First-principles data

r²SCAN predicts that the Li24BeZn7P4 (0001) surface (space group P3m1) has a r2SCAN E_ads(N2, molecular) of -1.42 eV.